DFT results

crystal; symmetry; system; theory; magnetic moment [μB per atom]
HfNiRhIn; F-43m; in the HfRuRhIn lattice; r2SCAN; 0.00